Simulation summary

* Be2SSe (I-42d), -2% biaxial strain in the (100) plane: TASK theoretical lowest direct bandgap 3.777 eV